Computed values

compound & system & functional & remark & result \\
\hline
oxygen interstitial in low-density a-InGaZnO$_4$ with a density of 5.53 g cm⁻³ & at a site where it rests at charge 0 as a peroxide ion, with O bonded to Ga at 1.86 Å, and O bonded to Zn at 2.12 Å, Zn at 2.14 Å, In at 2.22 Å & HSE06 & a learned potential made the glass; not checked against measurements, and a related check on crystals missed; the RPA puts such levels lower in energy; one site in one model & E$_{CBM}$ - E(0/2-) 0.67 eV \\
F on O's site in amorphous In-Ga-Zn oxide (In:Ga:Zn = 5:1:3) & at an O site originally bonded to Zn at 1.90 Å, Zn at 2.10 Å, In at 2.11 Å, In at 2.15 Å & DD-PBE0 & a learned potential made the glass; not checked against measurements; one site in one model & E$_{CBM}$ - E(1+/1-) -1.08 eV \\
N on O's site in amorphous Ga-Zn oxide (Ga:Zn = 1:1) & at an O site originally bonded to Ga at 1.91 Å, Zn at 1.98 Å, Zn at 2.00 Å, Zn at 2.02 Å & HISS & a learned potential made the glass; not checked against measurements, and a related check on crystals missed; a single hole may be bound too weakly; one site in one model & E$_{CBM}$ - E(1+/0) 1.04 eV; E$_{CBM}$ - E(0/1-) 1.38 eV; E(1+/0) - E$_{VBM}$ 2.42 eV; E(0/1-) - E$_{VBM}$ 2.08 eV \\
N occupying the oxygen site in amorphous 4:1:1 In-Ga-Zn oxide & original O-site coordination: 1 Ga + 3 In at 2.07, 2.18, 2.19 and 2.20 Å, respectively & HSE06 & a learned potential made the glass; not checked against measurements, and a related check on crystals missed; the RPA puts such levels lower in energy; one site in one model & E$_{CBM}$ - E(1+/1-) 0.46 eV \\
interstitial H in amorphous In-Ga-Zn oxide (In:Ga:Zn = 3:2:1) & mean over samples & HISS & a learned potential made the glass; not checked against measurements; some of its traps are shallow in r2SCAN, and may ionise in a larger cell & E$_C$ − ε(+1/-1) with each charge state at its lowest-energy site -0.31 eV \\